Crystal	Space group	System	Method	Remark	Smallest-magnitude principal value of the ⁶⁹Ga hyperfine tensor [MHz]	Middle principal value of A(⁶⁹Ga) by magnitude [MHz]	Gallium-69 hyperfine parameter along the principal axis of strongest coupling [MHz]
beta-Ga2O3	C2/m	S on O's site next to S on O's site, charge +1, spin 1/2, on the O site with 3 Ga at a mean 1.91 Å and the O site with 3 Ga at a mean 1.91 Å, about Ci symmetry, nucleus: Ga with 5 O at 1.91 to 2.12 Å and 1 S at 2.31 Å, 2.31 Å from the atom with the most spin, mean of 2 alike	HSE06	this charge is never the stable one; the isotropic part lacks core polarization	-30.8	-32.7	-34.5
GaAs	-	Sn–N defect pair (Sn<sub>Ga</sub>–N<sub>As</sub>), charge 0, spin 1/2, about C3v symmetry, nucleus: Ga with 4 As at 2.45 to 2.46 Å, 6.47 Å from the atom with the most spin, mean of 3 alike	HSE06	the isotropic part lacks core polarization	79.3	81.1	93.4
low quartz (SiO<sub>2</sub>)	-	Cu–Ga defect pair (Cu<sub>i</sub>–Ga<sub>Si</sub>), charge -1, spin 1/2, about C1 symmetry, nucleus: Ga with 4 O at 1.77 to 1.85 Å, part of the defect, 2.82 Å from the atom with the most spin	HSE06	this charge is never the stable one; the isotropic part lacks core polarization	6.74	6.80	7.58
wurtzite GaN	P63mc	Mn on Ga's site next to a vacancy of Ga, charge +1, spin 2, about C1 symmetry, nucleus: Ga with 4 N at 1.93 to 1.94 Å, 4.53 Å from the atom with the most spin	HSE06	a state with opposed spins is lower; the ground state is unsure; the isotropic part lacks core polarization	-25.1	-25.6	-26.2
monoclinic ZrO<sub>2</sub>	-	Ga–F defect pair (Ga<sub>Zr</sub>–F<sub>O</sub>), charge -1, spin 1/2, on the O site with 3 Zr at a mean 2.09 Å, about C1 symmetry, nucleus: Ga with 3 O at 1.92 to 2.07 Å, part of the defect and with the most spin	HSE06	this charge is never the stable one; the isotropic part lacks core polarization	7574	7575	7700
GaP	-	antisite Ga on the P sublattice (Ga<sub>P</sub>), charge +1, spin 3/2, about Td symmetry, nucleus: Ga with 3 P at 2.34 Å and 1 Ga at 2.54 Å, 2.54 Å from the atom with the most spin, mean of 4 alike	HSE06	the ground state is unsure; the isotropic part lacks core polarization	41.2	41.2	112
Si	-	Te–Ga defect pair (Te<sub>Si</sub>–Ga<sub>Si</sub>), charge 0, spin 1/2, about C3v symmetry, nucleus: Ga with 3 Si at 2.37 Å and 1 Te at 2.72 Å, part of the defect, 4.32 Å from the atom with the most spin	HSE06	the cell is far too small for this state; sensitive to the k-mesh; the isotropic part lacks core polarization	14.9	14.9	25.3
Ge	-	S–Ga defect pair (S<sub>Ge</sub>–Ga<sub>Ge</sub>), at the measured lattice, charge 0, spin 1/2, about C3v symmetry, nucleus: Ga with 3 Ge at 2.43 Å and 1 S at 2.52 Å, part of the defect, 4.03 Å from the atom with the most spin	HSE06	the cell is far too small for this state; sensitive to the k-mesh; the isotropic part lacks core polarization	12.9	12.9	20.4
monoclinic ZnGaInO<sub>4</sub>	P2/m	Zn–Li defect pair (Zn<sub>Ga</sub>–Li<sub>Zn</sub>), Ga and Zn ordered in rows, charge -1, spin 1/2, about C1 symmetry, nucleus: Ga with 4 O at 1.83 to 1.88 Å, 2.65 Å from the atom with the most spin	HSE06	the isotropic part lacks core polarization	-38.1	-38.9	-39.1
MgO	Fm-3m	Ga on Mg's site, charge 0, spin 1/2, about Oh symmetry, nucleus: Ga with 6 O at 2.16 to 2.19 Å, part of the defect and with the most spin	HSE06	this charge is never the stable one; the isotropic part lacks core polarization	8206	8206	8206
ordered Hf<sub>0.5</sub>Zr<sub>0.5</sub>O<sub>2</sub>	Pc	La–Ga defect pair (La<sub>Hf</sub>–Ga<sub>Hf</sub>), polar orthorhombic phase, Hf and Zr in alternate (001) planes, charge -1, spin 1/2, about C1 symmetry, nucleus: Ga with 4 O at 1.88 to 1.93 Å, part of the defect, 2.81 Å from the atom with the most spin	HSE06	this charge is never the stable one; the isotropic part lacks core polarization	-38.8	-39.2	-41.2